r²SCAN predicts that Na<sub>3</sub>Ga<sub>3</sub>Te<sub>2</sub>O<sub>12</sub> (Ia-3d) has a calculated E<sub>g</sub> of 2.87 eV. r²SCAN gives CsGaO<sub>2</sub> (cesium gallium oxide) (I-42d) an average volume per atom of 17.8 Å3/atom. HSE06 gives Zn<sub>4</sub>Se<sub>3</sub>S (I-42m) a calculated lowest direct bandgap of 2.67 eV and a calculated band gap with SOC of 2.55 eV. r2SCAN+rVV10 gives the Sr-Bi compound Sr<sub>4</sub>Bi<sub>3</sub> (I-43d) a crystallographic density D<sub>x</sub> of 6.29 g/cm^3, a decomposition energy ΔE<sub>d</sub> (compound minus competing phases) of 22 meV/atom, a cohesive energy per atom of 3.30 eV/atom and a density of states at the Fermi level of 0.81 per eV per atom. r²SCAN predicts that Cu3FeSe4 (P-43m) has a formation energy of -0.30 eV/atom. HSE06 gives Y<sub>3</sub>InO<sub>6</sub> (yttrium indium oxide) (Ia-3) a formation energy of -3.17 eV/atom. optB86b-vdW gives LiHgAsO4 (I-4) a crystallographic density D<sub>x</sub> of 5.54 g/cm^3 and a decomposition energy ΔE<sub>d</sub> (compound minus competing phases) of 40 meV/atom. r2SCAN, intrinsic part, bands filled at 300 K predicts that orthorhombic bismuth metasilicate (Cmc2<sub>1</sub>) has a r2SCAN SHC of -2 ħ/e S/cm and a r2SCAN spin Hall conductivity with spin polarization parallel to the spin current of 3 ħ/e S/cm. r2SCAN+rVV10 predicts that the (0001) surface of ZrNI (R-3m) has an electron affinity (semilocal DFT) of 4.46 eV and a semi-local DFT ionization potential (IP) of 5.39 eV. r²SCAN gives Ga<sub>8</sub>As<sub>7</sub>N (F-43m) an average volume per atom of 21.1 Å3/atom. r²SCAN gives Sc<sub>3</sub>Ni<sub>4</sub>Si<sub>4</sub> (scandium nickel silicide) (Immm) a shear modulus G of 102 GPa and a Young's modulus of 249 GPa. r²SCAN predicts that MgAl2Ge2 (P-3m1) has a shear modulus G of 38 GPa and a Young's modulus of 96 GPa.